DFT results

compound; case; method; remark; result
a shorted capacitor of wurtzite Ga0.67Sc0.33N (0001) between Mo(110) electrodes; 8 cation planes thick, ordered alloy with zigzag chains of the rarer cation, bcc Mo strained to fit the film, single domain, at the interface that the polarization points toward; r2SCAN+rVV10; "not checked against measurements; the electrode is strained by up to 5.2%; an interface reacted; the film reconstructed here"; "distance from the film's outermost cations to the electrode's first plane 2.64 Å; buckling of the electrode's first plane 0.36 Å; Bader charge of the nearer half of the electrode 2.09 e/nm²; mean Bader charge of the film's outermost N -1.58 e; greatest height of the film's N beyond its outermost cations 1.54 Å"
FE Hf0.5Zr0.5O2(001) (Pca2_1) between Si-terminated CoSi2(001) plates with no voltage across them; 8 cation planes thick, ordered alloy, fluorite-type CoSi2 strained to fit the film, abrupt single-domain model, polarization counted from cubic fluorite, with 1/2 N added for each outermost cation at its top interface, polarized away from the top interface, at the interface that the polarization points toward; r2SCAN+rVV10; "not checked against measurements; the electrode is strained by up to 5.1%"; "distance from the film's outermost cations to the electrode's first plane 2.30 Å; buckling of the electrode's first plane 0.06 Å; Bader charge of the nearer half of the electrode 1.51 e/nm²; mean Bader charge of the film's outermost O -1.49 e; greatest height of the film's O beyond its outermost cations 0.60 Å"
short-circuited W(110)/Hf0.5Zr0.5O2(001)/W(110) capacitor with a polar Pca2_1 film; 8 cation planes thick, ordered alloy, bcc W strained to fit the film, abrupt single-domain model, polarization counted from cubic fluorite, with Mo in place of the metal of the electrode's first plane at its top interface, polarized toward the top interface, at the interface that the polarization points away from; r2SCAN+rVV10; not checked against measurements; "distance from the film's outermost cations to the electrode's first plane 2.79 Å; buckling of the electrode's first plane 0.23 Å; Bader charge of the nearer half of the electrode 3.21 e/nm²; mean Bader charge of the film's outermost O -1.26 e; greatest height of the film's O beyond its outermost cations 1.48 Å"
shorted capacitor of tetragonal (P42/nmc) Hf0.5Zr0.5O2 (100) between RuAl(110) electrodes; 8 cation planes thick, ordered alloy, clamped to the polar phase's lattice, pseudocubic indices, fourfold axis in the plane along the polar phase's long axis, CsCl-type RuAl strained to fit the film, abrupt single-domain model, at the wider of its two interfaces; r2SCAN+rVV10; not checked against measurements; "distance from the film's outermost cations to the electrode's first plane 2.56 Å; buckling of the electrode's first plane 0.53 Å; Bader charge of the nearer half of the electrode 2.61 e/nm²; mean Bader charge of the film's outermost O -1.41 e; greatest height of the film's O beyond its outermost cations 1.47 Å"
a shorted capacitor of polar (Pca21) Hf0.5Zr0.5O2 (001) between Ti-ended TiN(111) electrodes; 8 cation planes thick, ordered alloy, rock-salt TiN strained to fit the film, abrupt single-domain model, polarization counted from cubic fluorite, with W in place of the metal of the electrode's first plane at its top interface, polarized away from the top interface, at the interface that the polarization points away from; r2SCAN+rVV10; "not checked against measurements; the film became distorted at an interface"; "distance from the film's outermost cations to the electrode's first plane 2.63 Å; buckling of the electrode's first plane 0.24 Å; Bader charge of the nearer half of the electrode 4.12 e/nm²; mean Bader charge of the film's outermost O -1.28 e; greatest height of the film's O beyond its outermost cations 1.68 Å"
Ir(111)/Pca2_1-Hf0.5Zr0.5O2(111)/Ir(111) junction in short circuit; 6 cation planes thick, ordered alloy, fcc Ir strained to fit the film, abrupt single-domain model, polarization counted from cubic fluorite, with 1/2 O added for each outermost cation at its top interface, polarized away from the top interface, at the interface that the polarization points toward; r2SCAN+rVV10; not checked against measurements; "distance from the film's outermost cations to the electrode's first plane 2.81 Å; buckling of the electrode's first plane 0.19 Å; Bader charge of the nearer half of the electrode -1.12 e/nm²; mean Bader charge of the film's outermost O -1.24 e; greatest height of the film's O beyond its outermost cations 0.81 Å"
shorted capacitor of polar (Pca21) Hf0.5Zr0.5O2 (001) on Ti-ended TiN(111) and under Al(111); 8 cation planes thick, ordered alloy, rock-salt TiN and fcc Al strained to fit the film, abrupt single-domain model, polarization counted from cubic fluorite, polarized toward the top interface, at the interface that the polarization points away from; r2SCAN+rVV10; "not checked against measurements; the top electrode is strained by up to 6.9%; an electrode reconstructed"; "distance from the film's outermost cations to the electrode's first plane 2.80 Å; buckling of the electrode's first plane 0.14 Å; Bader charge of the nearer half of the electrode 6.17 e/nm²; mean Bader charge of the film's outermost O -1.40 e; greatest height of the film's O beyond its outermost cations 1.69 Å"
a shorted capacitor of polar (Pca21) HfO2 (001) between Mo(110) electrodes; 8 cation planes thick, bcc Mo strained to fit the film, abrupt single-domain model, polarization counted from cubic fluorite, with 1/2 O added for each outermost cation at its top interface, polarized away from the top interface, at the interface that the polarization points toward; r2SCAN+rVV10; not checked against measurements; "distance from the film's outermost cations to the electrode's first plane 2.57 Å; buckling of the electrode's first plane 0.39 Å; Bader charge of the nearer half of the electrode -0.30 e/nm²; mean Bader charge of the film's outermost O -1.26 e; greatest height of the film's O beyond its outermost cations 0.84 Å"
shorted MIM structure with rhodium-terminated RhAl(001) plates and a (001)-oriented P4mm KNbO3 insulator; 16 cation planes thick, ending in NbO2 below and KO above, CsCl-type RhAl strained to fit the film, abrupt single-domain model, polarized toward the top interface, reached by spontaneous reversal from the opposite polarity, at the interface that the polarization points toward; r2SCAN+rVV10; "not checked against measurements; the electrode is strained by up to 5.6%"; "distance from the film's outermost cations to the electrode's first plane 2.51 Å; buckling of the electrode's first plane 0.20 Å; Bader charge of the nearer half of the electrode 0.46 e/nm²; mean Bader charge of the film's outermost O -1.13 e; greatest height of the film's O beyond its outermost cations 0.20 Å"
IrAl(110)/w-ZnO(0001)/IrAl(110) heterostructure under short-circuit boundary conditions; 8 cation planes thick, CsCl-type IrAl strained to fit the film, abrupt single-domain model, at the interface that the polarization points toward; r2SCAN+rVV10; "not checked against measurements; the electrode is strained by up to 6.5%; an electrode reconstructed"; "distance from the film's outermost cations to the electrode's first plane 2.34 Å; buckling of the electrode's first plane 1.00 Å; Bader charge of the nearer half of the electrode -0.10 e/nm²; mean Bader charge of the film's outermost O -1.29 e; greatest height of the film's O beyond its outermost cations -0.40 Å"
a shorted capacitor of polar (Pca21) ZrO2 (111) between Ru(0001) electrodes; 6 cation planes thick, hcp Ru strained to fit the film, abrupt single-domain model, polarization counted from cubic fluorite, with 1 O removed for each outermost cation at its top interface, polarized away from the top interface, at the interface that the polarization points toward; r2SCAN+rVV10; not checked against measurements; "distance from the film's outermost cations to the electrode's first plane 2.78 Å; buckling of the electrode's first plane 0.15 Å; Bader charge of the nearer half of the electrode -0.86 e/nm²; mean Bader charge of the film's outermost O -1.27 e; greatest height of the film's O beyond its outermost cations 0.78 Å"
orthorhombic (Pca2_1) HfO2(001) ferroelectric capacitor with Ti-terminated TiN(111) electrodes at zero bias; 8 cation planes thick, rock-salt TiN strained to fit the film, abrupt single-domain model, polarization counted from cubic fluorite, with 1 O removed for each outermost cation at its top interface, polarized toward the top interface, at the interface that the polarization points toward; r2SCAN+rVV10; "not checked against measurements; the film reconstructed here"; "distance from the film's outermost cations to the electrode's first plane 2.51 Å; buckling of the electrode's first plane 0.15 Å; Bader charge of the nearer half of the electrode 1.10 e/nm²"
MFM capacitor of P4mm-phase BaTiO3 (001) with its O-terminated RuO2(110) top and bottom electrodes shorted; 11 cation planes thick, ending in BaO, rutile RuO2 strained to fit the film, single domain, polarity named as it started, at the interface that the polarization points away from; r2SCAN+rVV10; "not checked against measurements; the film didn't stay uniform, so its phase and any polarization are only the starting ones; an interface reacted"; "distance from the film's outermost cations to the electrode's first plane 1.97 Å; buckling of the electrode's first plane 0.14 Å; Bader charge of the nearer half of the electrode -0.94 e/nm²; mean Bader charge of the film's outermost O -1.10 e; greatest height of the film's O beyond its outermost cations 1.15 Å"
Rh(111)/Pca2_1-Hf0.5Zr0.5O2(111)/Rh(111) junction in short circuit; 6 cation planes thick, ordered alloy, fcc Rh strained to fit the film, abrupt single-domain model, polarization counted from cubic fluorite, with 1/2 F added for each outermost cation at its top interface, polarized toward the top interface, at the interface that the polarization points toward; r2SCAN+rVV10; "not checked against measurements; the film became distorted at an interface; the film reconstructed here"; "distance from the film's outermost cations to the electrode's first plane 3.10 Å; buckling of the electrode's first plane 0.24 Å; Bader charge of the nearer half of the electrode 1.09 e/nm²; mean Bader charge of the film's outermost F -0.76 e; mean Bader charge of the film's outermost O -1.26 e; greatest height of the film's F beyond its outermost cations 1.18 Å"
short-circuited Ru(0001)/Hf0.5Zr0.5O2(111)/Ru(0001) capacitor with a polar Pca2_1 film; 6 cation planes thick, ordered alloy, hcp Ru strained to fit the film, abrupt single-domain model, polarization counted from cubic fluorite, with Pt in place of the metal of the electrode's first plane at its top interface, polarized away from the top interface, at the interface that the polarization points toward; r2SCAN+rVV10; not checked against measurements; "distance from the film's outermost cations to the electrode's first plane 2.83 Å; buckling of the electrode's first plane 0.17 Å; Bader charge of the nearer half of the electrode -0.76 e/nm²; mean Bader charge of the film's outermost O -1.27 e; greatest height of the film's O beyond its outermost cations 0.81 Å"
a shorted capacitor of tetragonal (P4mm) PbTiO3 (001) between VN(001) electrodes; 16 cation planes thick, ending in TiO2 below and PbO above, rock-salt VN strained to fit the film, abrupt single-domain model, polarized toward the top interface, at the interface that the polarization points away from; r2SCAN+rVV10; "not checked against measurements; the electrode is strained by up to 5.3%"; "distance from the film's outermost cations to the electrode's first plane 2.38 Å; buckling of the electrode's first plane 0.39 Å; Bader charge of the nearer half of the electrode 1.51 e/nm²; mean Bader charge of the film's outermost O -1.21 e; greatest height of the film's O beyond its outermost cations 0.36 Å"
a shorted capacitor of wurtzite Al0.67Sc0.33N (0001) between Pt(111) electrodes; 8 cation planes thick, ordered alloy with zigzag chains of the rarer cation, fcc Pt strained to fit the film, abrupt single-domain model, with 1 N removed and 1 O added for each outermost cation at its top interface, polarized toward the top interface, at the interface that the polarization points toward; r2SCAN+rVV10; not checked against measurements; "distance from the film's outermost cations to the electrode's first plane 2.10 Å; buckling of the electrode's first plane 0.13 Å; Bader charge of the nearer half of the electrode -9.79 e/nm²; mean Bader charge of the film's outermost O -1.67 e; greatest height of the film's O beyond its outermost cations -0.86 Å"
short-circuited TiN(111)/wz-Al0.67Sc0.33N(0001)/TiN(111) heterostructure with each electrode terminated by its Ti plane; 8 cation planes thick, ordered alloy with zigzag chains of the rarer cation, rock-salt TiN strained to fit the film, single domain, with 1/3 F added for each outermost cation at its top interface, polarized toward the top interface, at the interface that the polarization points away from; r2SCAN+rVV10; "not checked against measurements; the electrode is strained by up to 5.6%"; "distance from the film's outermost cations to the electrode's first plane 2.46 Å; buckling of the electrode's first plane 0.08 Å; Bader charge of the nearer half of the electrode 5.77 e/nm²; mean Bader charge of the film's outermost N -2.18 e; greatest height of the film's N beyond its outermost cations 0.85 Å"